DFT results

When an O vacancy near the interface of amorphous SiO2 on amorphous InGaZnO4 (0.8 Å into the amorphous InGaZnO4 from interface 1, at a site bonded to 1 Ga + 1 In + 1 Si) is calculated with HISS (remark: one site in one model; one charge is only metastable; the glass itself may hold the carrier; a lower structure may be missing; the same calculation in HSE06 missed its lab check), the thermodynamic charge-state transition energy (+2/+1) measured from the valence band top of amorphous InGaZnO$_4$ is 4.48 eV and the thermodynamic charge-state transition energy (+2/0) measured from the valence band top of amorphous InGaZnO$_4$ is 3.87 eV.

When V_O with added N near the a-Al$_2$O$_3$/a-InGaZnO$_4$ interface (within non-crystalline Al$_2$O$_3$, 2.0 Å from interface no. 1) is calculated with HSE06 (remark: one site in one model; the glass itself may hold the carrier; includes a wider rearrangement of the stack; this method missed its lab check), the thermodynamic charge-state transition energy (+2/-1) measured from the valence band top of amorphous InGaZnO$_4$ is 1.79 eV.